Computed values

V5Al4 (space group I4/mmm); PET-OMat-S (machine-learned potential); wavenumber of the lowest-lying optical phonon at the Brillouin zone centre (negative if imaginary): 143.1 cm⁻¹
Pd2NiAu (space group R-3m); DFT (PBEsol); wavenumber of the lowest-lying optical phonon at the Brillouin zone centre (negative if imaginary): 59.08 cm⁻¹
perovskite YRuO3; DFT (PBEsol); wavenumber of the lowest-lying optical phonon at the Brillouin zone centre (negative if imaginary): 80.18 cm⁻¹
BaMgAsH (space group P3m1); DFT (PBEsol); wavenumber of the lowest-lying optical phonon at the Brillouin zone centre (negative if imaginary): 95.24 cm⁻¹
Ni3Al2 (space group Fdd2); DFT (PBEsol); wavenumber of the lowest-lying optical phonon at the Brillouin zone centre (negative if imaginary): 111.0 cm⁻¹
ordered Mg0.25Cd0.75S0.75Se0.25 (space group Cm); DFT (PBEsol); wavenumber of the lowest-lying optical phonon at the Brillouin zone centre (negative if imaginary): 41.15 cm⁻¹
CoPd4Ni3 (space group P3m1); DFT (PBEsol); wavenumber of the lowest-lying optical phonon at the Brillouin zone centre (negative if imaginary): 40.96 cm⁻¹
ordered GaSe0.75S0.25 (space group C2/m); MACE-MPA-0+D3(BJ) (machine-learned potential); wavenumber of the lowest-lying optical phonon at the Brillouin zone centre (negative if imaginary): 22.69 cm⁻¹
SrRhBi (space group P2_1/m); PET-OMat-S (machine-learned potential); wavenumber of the lowest-lying optical phonon at the Brillouin zone centre (negative if imaginary): 37.48 cm⁻¹
Sc2TiB6 (space group P6/mmm); DFT (PBEsol); wavenumber of the lowest-lying optical phonon at the Brillouin zone centre (negative if imaginary): 301.6 cm⁻¹
Mo2Zn (space group P-3m1); PET-MAD-S 1.6 (machine-learned potential); wavenumber of the lowest-lying optical phonon at the Brillouin zone centre (negative if imaginary): 114.7 cm⁻¹
VMn5Ga4 (space group P4/mmm); PET-OMat-S (machine-learned potential); wavenumber of the lowest-lying optical phonon at the Brillouin zone centre (negative if imaginary): 61.42 cm⁻¹
ordered Ta2Ge0.5Si0.5 (space group P4/mcc); DFT (PBEsol); wavenumber of the lowest-lying optical phonon at the Brillouin zone centre (negative if imaginary): 99.56 cm⁻¹
Mg2YAu (space group Cmcm); PET-OMAD-S (machine-learned potential); wavenumber of the lowest-lying optical phonon at the Brillouin zone centre (negative if imaginary): 59.18 cm⁻¹
Fe2PtPd (space group P4/mmm); EAM (force field); wavenumber of the lowest-lying optical phonon at the Brillouin zone centre (negative if imaginary): 54.81 cm⁻¹
Au3Ag7 (space group C2/m); DFT (PBEsol); wavenumber of the lowest-lying optical phonon at the Brillouin zone centre (negative if imaginary): 56.98 cm⁻¹